First-principles data

Crystal  Symmetry  Method  ΔHf [eV/atom]
GaTaO4  C2/m  DFT-r2SCAN  -2.68
Au1 Se4 Sn2  R-3m, no. 166  r2SCAN+rVV10  -0.33
Nb3 O20 Ru7  Cmm2, no. 35  DFT-r2SCAN  -1.72
Mg1 Si1 Te3  R-3, no. 148  r2SCAN+rVV10  -0.37